DFT results

## orthorhombic Sn4Na9 (space group Cmcm, #63), +4.5% shear strain between [010] and [001]
PET-OMat-S (machine-learned potential) results
strain-induced change in total energy: 1.308 meV atom⁻¹
shearing stress (τ): 0.304 GPa